Calculated properties

r2SCAN run on YNi2B2C (yttrium nickel borocarbide) in I4/mmm finished: product of resistivity and electron mean free path along the c direction = 10.71 10⁻¹⁶ Ω m²
r2SCAN+SOC run on Cu1 Nb1 Ru1 W1 in Pmm2 finished: density of states within about 0.2 eV of the Fermi energy = 0.734 states/eV per atom, average electron speed at the Fermi level = 3.542 10⁵ m/s